Calculated properties

| formula | space group | system | method | remark | result |
|---|---|---|---|---|---|
| Mg2Y3Au3In | Cm | Pd substituting for Au (next to 2 In, 4 Mg and 3 Y), 1 in 9 | PET-OMat-S (machine-learned potential) | - | substitutional energy -0.04 eV |
| monoclinic WMo2ReS8 | Cm, No. 8 | 2D slab, 2 layers | optB88-vdW | - | average DOS within approximately ±0.2 eV of the Fermi level 0.430 states/eV per atom |
| orthorhombic Co3IrAl2Ga2 | Pmmm, No. 47 | - | hybrid DFT (HSE06) | doubtful: the cells may be in different spin or electronic states, so their differences needn't come from the stated change | compression modulus 67 GPa |
| trigonal YGa3Al2 | P-3m1, No. 164 | - | MACE-MPA-0 (machine-learned potential) | - | G_H 22.93 GPa; Young's modulus (Voigt–Reuss–Hill average) 62.31 GPa; elastic tensor component C11 113.0 GPa; elastic tensor component C12 71.29 GPa; elastic tensor component C13 50.85 GPa; elastic tensor component C33 96.56 GPa |